We ran MS-B86bl on In$_{3}$Al$_{3}$As$_{5}$Sb in P3m1 and found that its volume per atom is 27 Å3/atom.